DFT results

* C₁₈H₈Ag₃N₃O₃ [C2/c]: r²SCAN + spin-orbit coupling valence-band spin-splitting energy 0.00 meV, valence-band linear Rashba/Dresselhaus spin-splitting coefficient 0.00 eV Å, conduction-electron spin splitting 0.00 meV, CB spin-splitting coefficient α 0.00 eV Å
* NbFr₂SCl₅ [I4mm]: r²SCAN + spin-orbit coupling valence-band spin-splitting energy 0.00 meV, conduction-electron spin splitting 0.00 meV
* C₁₃H₃₂Br₂N₂O₂ [P1]: r²SCAN + spin-orbit coupling valence-band spin-splitting energy 89 meV, conduction-electron spin splitting 0.00 meV
* ZrCr₂O₈ [Pmn2₁]: r²SCAN + spin-orbit coupling valence-band spin-splitting energy 0.00 meV, conduction-electron spin splitting 13 meV
* LaBO₃ [R3m]: r²SCAN + spin-orbit coupling valence-band spin-splitting energy 0.00 meV, conduction-electron spin splitting 0.00 meV
* C₂H₁₀N₂O₁₂S₄Zn₃ [C2/c]: r²SCAN + spin-orbit coupling valence-band spin-splitting energy 0.00 meV, valence-band linear Rashba/Dresselhaus spin-splitting coefficient 0.00 eV Å, conduction-electron spin splitting 0.00 meV, CB spin-splitting coefficient α 0.00 eV Å
* Rb2NaZnCl5 [Cmc21]: r²SCAN + spin-orbit coupling valence-band spin-splitting energy 0.00 meV, conduction-electron spin splitting 0.00 meV
* ZrCa₄N₄ [P1̄]: r²SCAN + spin-orbit coupling valence-band spin-splitting energy 0.00 meV, valence-band linear Rashba/Dresselhaus spin-splitting coefficient 0.00 eV Å, conduction-electron spin splitting 0.00 meV, CB spin-splitting coefficient α 0.00 eV Å
* ZnBi₂F₁₂ [P1̄]: r²SCAN + spin-orbit coupling valence-band spin-splitting energy 0.00 meV, valence-band linear Rashba/Dresselhaus spin-splitting coefficient 0.00 eV Å, conduction-electron spin splitting 0.00 meV, CB spin-splitting coefficient α 0.00 eV Å
* GeO2 [C2221]: r²SCAN + spin-orbit coupling valence-band spin-splitting energy 1 meV, conduction-electron spin splitting 0.00 meV
* KSnCl3 [R3c]: r²SCAN + spin-orbit coupling valence-band spin-splitting energy 5 meV, valence-band linear Rashba/Dresselhaus spin-splitting coefficient 0.15 eV Å, conduction-electron spin splitting 90 meV, CB spin-splitting coefficient α 0.57 eV Å
* C₁₈H₉F₄NO₂ [P1̄]: r²SCAN + spin-orbit coupling valence-band spin-splitting energy 0.00 meV, valence-band linear Rashba/Dresselhaus spin-splitting coefficient 0.00 eV Å, conduction-electron spin splitting 0.00 meV, CB spin-splitting coefficient α 0.00 eV Å
* In2Te5 [C2/m]: r²SCAN + spin-orbit coupling valence-band spin-splitting energy 0.00 meV, valence-band linear Rashba/Dresselhaus spin-splitting coefficient 0.00 eV Å, conduction-electron spin splitting 0.00 meV, CB spin-splitting coefficient α 0.00 eV Å
* C₆H₃ClN₂O₄ [P2₁2₁2₁]: r²SCAN + spin-orbit coupling valence-band spin-splitting energy 0.00 meV, conduction-electron spin splitting 1 meV
* RbZn2P3O10 [C2/c]: r²SCAN + spin-orbit coupling valence-band spin-splitting energy 0.00 meV, valence-band linear Rashba/Dresselhaus spin-splitting coefficient 0.00 eV Å, conduction-electron spin splitting 0.00 meV, CB spin-splitting coefficient α 0.00 eV Å
* RbKCdBr4 [P21/m]: r²SCAN + spin-orbit coupling valence-band spin-splitting energy 0.00 meV, valence-band linear Rashba/Dresselhaus spin-splitting coefficient 0.00 eV Å, conduction-electron spin splitting 0.00 meV, CB spin-splitting coefficient α 0.00 eV Å
* Tl₂Zn(SO₄)₂·6H₂O [P2₁/c]: r²SCAN + spin-orbit coupling valence-band spin-splitting energy 0.00 meV, valence-band linear Rashba/Dresselhaus spin-splitting coefficient 0.00 eV Å, conduction-electron spin splitting 0.00 meV, CB spin-splitting coefficient α 0.00 eV Å
* BiSiTe3 [P-31m]: r²SCAN + spin-orbit coupling valence-band spin-splitting energy 0.00 meV, valence-band linear Rashba/Dresselhaus spin-splitting coefficient 0.00 eV Å, conduction-electron spin splitting 0.00 meV, CB spin-splitting coefficient α 0.00 eV Å
* InLi₅Cl₈ [F4̄3m]: r²SCAN + spin-orbit coupling valence-band spin-splitting energy 0.00 meV, conduction-electron spin splitting 0.00 meV
* FeSn₂C₆N₆ [P3̄]: r²SCAN + spin-orbit coupling valence-band spin-splitting energy 0.00 meV, valence-band linear Rashba/Dresselhaus spin-splitting coefficient 0.00 eV Å, conduction-electron spin splitting 0.00 meV, CB spin-splitting coefficient α 0.00 eV Å
* CdTl₂GeO₄ [Pmn2₁]: r²SCAN + spin-orbit coupling valence-band spin-splitting energy 0.00 meV, valence-band linear Rashba/Dresselhaus spin-splitting coefficient 0.14 eV Å, conduction-electron spin splitting 0.00 meV
* barite-type CaSO₄ [Pnma]: r²SCAN + spin-orbit coupling valence-band spin-splitting energy 0.00 meV, valence-band linear Rashba/Dresselhaus spin-splitting coefficient 0.00 eV Å, conduction-electron spin splitting 0.00 meV, CB spin-splitting coefficient α 0.00 eV Å
* Li₂CsSeBr [I4mm]: r²SCAN + spin-orbit coupling valence-band spin-splitting energy 0.00 meV, conduction-electron spin splitting 0.00 meV
* AgBa₂LiH₆ [Fm3̄m]: r²SCAN + spin-orbit coupling valence-band spin-splitting energy 0.00 meV, valence-band linear Rashba/Dresselhaus spin-splitting coefficient 0.00 eV Å, conduction-electron spin splitting 0.00 meV, CB spin-splitting coefficient α 0.00 eV Å